First-principles data

cobalt phosphoselenide (#61), hole transport | r²SCAN with spin–orbit coupling (remark: The undoped crystal's own electrons and holes change the coefficient by 10 μV/K or more up to 10¹⁹ per cm³ at 900 K, and the second set's often at heavier doping and lower temperature too. Those values hang on the gap, and on giving electrons and holes the same relaxation time. r2SCAN usually makes a gap too narrow. HSE06 gives these bands a gap of 1.45 eV) | Seebeck coefficient at 600 K (doping 1e+18 per cm³) 643 μV/K | Seebeck coefficient at 600 K (doping 1e+19 per cm³) 447 μV/K | Seebeck coefficient at 600 K (doping 1e+20 per cm³) 255 μV/K | Seebeck coefficient at 600 K (doping 1e+21 per cm³) 103 μV/K
CaSn2O4 (#74), electrons as charge carriers | r²SCAN with spin–orbit coupling | Seebeck coefficient at 600 K (doping 1e+18 per cm³) -592 μV/K | Seebeck coefficient at 600 K (doping 1e+19 per cm³) -397 μV/K | Seebeck coefficient at 600 K (doping 1e+20 per cm³) -226 μV/K | Seebeck coefficient at 600 K (doping 1e+21 per cm³) -86 μV/K
SiAsS (#2), hole transport | r²SCAN with spin–orbit coupling | Seebeck coefficient at 600 K (doping 1e+18 per cm³) 634 μV/K | Seebeck coefficient at 600 K (doping 1e+19 per cm³) 436 μV/K | Seebeck coefficient at 600 K (doping 1e+20 per cm³) 242 μV/K | Seebeck coefficient at 600 K (doping 1e+21 per cm³) 80 μV/K
ZnSiAsP (Cc), electrons | r²SCAN with spin–orbit coupling | Seebeck coefficient at 600 K (doping 1e+18 per cm³) -572 μV/K | Seebeck coefficient at 600 K (doping 1e+19 per cm³) -377 μV/K | Seebeck coefficient at 600 K (doping 1e+20 per cm³) -199 μV/K | Seebeck coefficient at 600 K (doping 1e+21 per cm³) -70 μV/K
indium niobate (#12), electrons as charge carriers | HSE06 with spin–orbit coupling | Seebeck coefficient at 600 K (doping 1e+18 per cm³) -773 μV/K | Seebeck coefficient at 600 K (doping 1e+19 per cm³) -574 μV/K | Seebeck coefficient at 600 K (doping 1e+20 per cm³) -376 μV/K | Seebeck coefficient at 600 K (doping 1e+21 per cm³) -178 μV/K
Sn3GeTe4 (R3m), electrons | r²SCAN with spin–orbit coupling (remark: The undoped crystal's own electrons and holes change the coefficient by 10 μV/K or more up to 10¹⁸ per cm³ at 300 K, up to 10¹⁹ at 600 K and up to 10²⁰ at 900 K, and the second set's often at heavier doping and lower temperature too. Those values, of which some even have their sign reversed, hang on the gap, and on giving electrons and holes the same relaxation time. r2SCAN usually makes a gap too narrow. HSE06 gives these bands a gap of 0.17 eV) | Seebeck coefficient at 600 K (doping 1e+18 per cm³) 53 μV/K | Seebeck coefficient at 600 K (doping 1e+19 per cm³) -192 μV/K | Seebeck coefficient at 600 K (doping 1e+20 per cm³) -169 μV/K | Seebeck coefficient at 600 K (doping 1e+21 per cm³) -101 μV/K
SrTeO3 (P21/c), holes | HSE06 with spin–orbit coupling | Seebeck coefficient at 600 K (doping 1e+18 per cm³) 802 μV/K | Seebeck coefficient at 600 K (doping 1e+19 per cm³) 603 μV/K | Seebeck coefficient at 600 K (doping 1e+20 per cm³) 405 μV/K | Seebeck coefficient at 600 K (doping 1e+21 per cm³) 204 μV/K
ordered LaGa0.5Al0.5O3 (#12), hole transport | HSE06 with spin–orbit coupling | Seebeck coefficient at 600 K (doping 1e+18 per cm³) 828 μV/K | Seebeck coefficient at 600 K (doping 1e+19 per cm³) 629 μV/K | Seebeck coefficient at 600 K (doping 1e+20 per cm³) 432 μV/K | Seebeck coefficient at 600 K (doping 1e+21 per cm³) 239 μV/K
silver hexafluorotantalate (#148), electrons as charge carriers | HSE06 with spin–orbit coupling (remark: The electrons are so heavy that they may hop rather than move in bands, which the calculation assumes) | Seebeck coefficient at 600 K (doping 1e+18 per cm³) -822 μV/K | Seebeck coefficient at 600 K (doping 1e+19 per cm³) -623 μV/K | Seebeck coefficient at 600 K (doping 1e+20 per cm³) -425 μV/K | Seebeck coefficient at 600 K (doping 1e+21 per cm³) -226 μV/K
ordered Sn0.5Ge0.5Te (#160), electrons as charge carriers | r²SCAN with spin–orbit coupling (remark: The undoped crystal's own electrons and holes change the coefficient by 10 μV/K or more up to 10²⁰ per cm³ at 300 K, up to 10²⁰ at 600 K and up to 10²⁰ at 900 K, and the second set's often at heavier doping and lower temperature too. Those values hang on the overlap, and on giving electrons and holes the same relaxation time. r2SCAN can close a real gap. HSE06 gives these bands a gap of 0.05 eV) | Seebeck coefficient at 600 K (doping 1e+18 per cm³) -86 μV/K | Seebeck coefficient at 600 K (doping 1e+19 per cm³) -99 μV/K | Seebeck coefficient at 600 K (doping 1e+20 per cm³) -157 μV/K | Seebeck coefficient at 600 K (doping 1e+21 per cm³) -79 μV/K
Ba2CaSnS4 (#10), hole transport | HSE06 with spin–orbit coupling | Seebeck coefficient at 600 K (doping 1e+18 per cm³) 662 μV/K | Seebeck coefficient at 600 K (doping 1e+19 per cm³) 465 μV/K | Seebeck coefficient at 600 K (doping 1e+20 per cm³) 281 μV/K | Seebeck coefficient at 600 K (doping 1e+21 per cm³) 127 μV/K
Ba4YCuW2O12 (#123), electrons as charge carriers | r²SCAN with spin–orbit coupling (remark: The undoped crystal's own electrons and holes change the coefficient by 10 μV/K or more up to 10¹⁹ per cm³ at 300 K, up to 10²⁰ at 600 K and up to 10²⁰ at 900 K, and the second set's often at heavier doping and lower temperature too. Those values hang on the gap, and on giving electrons and holes the same relaxation time. r2SCAN usually makes a gap too narrow. HSE06 gives these bands a gap of 1.37 eV) | Seebeck coefficient at 600 K (doping 1e+18 per cm³) -59 μV/K | Seebeck coefficient at 600 K (doping 1e+19 per cm³) -67 μV/K | Seebeck coefficient at 600 K (doping 1e+20 per cm³) -113 μV/K | Seebeck coefficient at 600 K (doping 1e+21 per cm³) -35 μV/K
Ag2CdSiTeSe3 (#8), electrons as charge carriers | HSE06 with spin–orbit coupling | Seebeck coefficient at 600 K (doping 1e+18 per cm³) -333 μV/K | Seebeck coefficient at 600 K (doping 1e+19 per cm³) -153 μV/K | Seebeck coefficient at 600 K (doping 1e+20 per cm³) -51 μV/K
3R-calcium disilicide (#166), hole transport | r²SCAN with spin–orbit coupling (remark: The undoped crystal's own electrons and holes change the coefficient by 10 μV/K or more up to 10²⁰ per cm³ at 300 K, up to 10²¹ at 600 K and up to 10²¹ at 900 K, and the second set's often at heavier doping and lower temperature too. Those values, of which some even have their sign reversed, hang on the overlap, and on giving electrons and holes the same relaxation time. r2SCAN can close a real gap) | Seebeck coefficient at 600 K (doping 1e+18 per cm³) -53 μV/K | Seebeck coefficient at 600 K (doping 1e+19 per cm³) -53 μV/K | Seebeck coefficient at 600 K (doping 1e+20 per cm³) -51 μV/K | Seebeck coefficient at 600 K (doping 1e+21 per cm³) 7 μV/K
K3CaHP2O8 (#12), electrons as charge carriers | r²SCAN with spin–orbit coupling | Seebeck coefficient at 600 K (doping 1e+18 per cm³) -499 μV/K | Seebeck coefficient at 600 K (doping 1e+19 per cm³) -303 μV/K | Seebeck coefficient at 600 K (doping 1e+20 per cm³) -128 μV/K
ZrTi2Ni9 (#166), hole transport | HSE06 with spin–orbit coupling | Seebeck coefficient at 600 K (doping 1e+18 per cm³) 3 μV/K | Seebeck coefficient at 600 K (doping 1e+19 per cm³) 3 μV/K | Seebeck coefficient at 600 K (doping 1e+20 per cm³) 4 μV/K | Seebeck coefficient at 600 K (doping 1e+21 per cm³) 18 μV/K